First-principles data

1. melt-quenched amorphous InGaZnO4 (quench rate 270 K/ps), Ga atom (with a share of the trapped electrons; neighbours O at 1.85, 1.92 and 1.96 Å; nearest metal In at 2.76 Å; 1.69 Å from the defect) at an O vacancy (charge 0; the missing O was bonded to 1 In, 1 Ga and 2 Zn; nearest metals Ga at 1.7 Å, In at 1.8 Å, Zn at 2.5 Å, Zn at 2.6 Å and Ga at 3.4 Å): LAK ΔSCF on r2SCAN geometries (remark: not checked against measurements; a learned potential made the glass) Ga 2p binding energy relative to the average for gallium in the defect-free film -0.49 eV
2. amorphous SiO2 (OH/Si = 1/6, modeled as Si36O75H6), one N2 molecule, energetically preferred site in one glass model, centered 3.08 Å from the nearest atom of the unperturbed network, closest approach N–H at 2.91 Å: PBE0-D3(BJ) on r2SCAN+rVV10 geometries (remark: not checked against measurements; the glass is a bond-switching model) energy of solution from the gas phase (negative if energetically favourable) -0.23 eV
3. SiO2 (amorphous, free surface OH: 1.4 nm⁻²), etch step (*O)3Si(OH) + HF(g) + HF(g) → (*O)2SiF(OH) + *OH + HF(g) (HF breaking the Si-O back bond, with a second HF as the proton's relay), at the Si atom initially coordinated to four O atoms at 1.62, 1.64, 1.64 and 1.66 Å, breaking the 1.66 Å bond, 1.45 nm² supercell: transition-state theory on rev-vdW-DF2//r2SCAN+rVV10 (remark: r2SCAN+rVV10 missed its lab check on barriers; a higher saddle may lie on the way; one patch of a glass that a learned potential made; one site of one small amorphous model; other bonds change too; the surface is metastable, as it has a lower form) common logarithm of the rate coefficient in s⁻¹ for crossing the barrier from the adsorbed state at 25 °C -9.7, common logarithm of the rate coefficient in s⁻¹ for crossing the barrier from the adsorbed state at 250 °C -0.6, common logarithm of the rate coefficient in s⁻¹ for crossing the barrier from the adsorbed state at 600 °C 4.2
4. beta-Si3N4 (space group P63/m), C on N's site, 2c (on the threefold axis) N site, neutral, 1 unpaired electron, 1e20 defects/cm³, averaged over directions: PBEsol (partly with r2SCAN force constants) + T-matrix and Boltzmann transport (remark: the same calculation in r2SCAN missed its lab check; leaves out scattering by the defect's spin or reorientation; this method makes the pure crystal's conductivity far too high; a defect's relative effect may be much too large) drop in κ_lat at T = 300 K 13 %
5. wurtzite-structure AlN containing 12.5 at.% strontium and 12.5 at.% titanium relative to total cations, zero stress, single Al36Sr6Ti6N48 SQS, monodomain state: r2SCAN meta-GGA (remark: not checked against measurements) C11 288 GPa, C12 129 GPa, C13 105 GPa, C33 279 GPa, C44 85 GPa
6. dissociation of adsorbed HCHO into adsorbed HCO and H on Ir(111): harmonic transition-state theory on optB88-vdW//rev-vdW-DF2 (remark: the same calculation in rev-vdW-DF2 missed its lab check on barriers; the saddle is mainly another motion than the bond's breaking) log10 of the forward rate coefficient in s⁻¹ at 200 °C 11.4, log10 of the forward rate coefficient in s⁻¹ at 300 °C 11.7, log10 of the forward rate coefficient in s⁻¹ at 400 °C 11.9, log10 of the backward rate constant in site⁻¹ s⁻¹ at 300 °C and unit coverages 4.8, log10 of the reactive sticking probability at 300 °C 0.0
7. single Co adatom on Mo(110) with Al in a quarter of its top layer: RPBE (remark: the same calculation in r2SCAN+rVV10 missed its lab check on metal adatoms; functionals disagree on its spin; the added element's arrangement is assumed) E_ads (vs. isolated atom, negative = bound) -3.780 eV
8. freestanding nanosheet of polar Pmn2_1-phase HfO2 with (010) faces and 8 cation layers, indexed with a = 3.4 Å, b = 5.1 Å, c = 3.8 Å, no adsorbates: one-shot HSE06 on r2SCAN+rVV10 orbitals and geometries (remark: this method missed its lab check; it may have no barrier to the lower form; only metastable; the k-mesh can miss a band edge) E_vac − E_VBM(bulk) averaged over both surfaces 9.15 eV
9. gas-phase reaction AlMe3(NMe3) → AlMe3 + NMe3: r2SCAN-D4//PBE0-D3(BJ) (remark: this method missed its lab check) ΔH_diss(298 K) of the bond 115.1 kJ/mol
10. c-Si, F–As complex (F_{i}–As_{Si}), charge +1, spin 1/2, about Cs symmetry, nucleus: Si with 4 Si at 2.35 to 2.36 Å, 4.4 Å from the atom with the most spin: r2SCAN on HSE06 geometries (remark: this charge is never the stable one; probably depends on the cell's size) Voronoi spin population of the atom 0.003 electrons
11. amorphous In-Ga-Zn oxide (In:Ga:Zn = 5:1:3), O atom (of a hydroxyl; neighbours In at 2.16 Å (which has 6 O), In at 2.17 Å (6 O), In at 2.38 Å (5 O); H at 1.003 Å; 1.0 Å from the defect) at interstitial H (charge +1; as a hydroxyl; nearest metals Zn at 2.4 Å, In at 2.7 Å, In at 2.9 Å, In at 2.9 Å and In at 2.9 Å): HSE06 ΔSCF on r2SCAN geometries (remark: a learned potential made the glass; includes a lasting rearrangement of the glass; without the cell's charged background, about 0.2 eV higher per unit of positive charge) O 1s binding energy relative to the average for oxygen in the defect-free film 0.68 eV
12. the gas-phase dissociation TiCl(NMe2)2 → TiCl(NMe2) + NMe2: ωB97M-V//ωB97X-D3(BJ) (remark: not checked against measurements) energy required to break the bond at T = 0 K 3.46 eV